Compound	Case	Functional	Cu–C(ligand) distance (mean) [Å]	Average Cu–O distance to the coordinated water molecules [Å]	Hydrogen-bond number N_HB (donor: solute, acceptor: outer waters)	Number of H-bonds accepted from outer-shell waters
[Cu(CN)₂(H₂O)₂]− in water	roughly seesaw, singlet, ligand bound by 2 C; ligand, in any protonation state: cyanide	B3LYP-D4/C-PCM with 12 explicit outer waters	1.923	2.351	4	6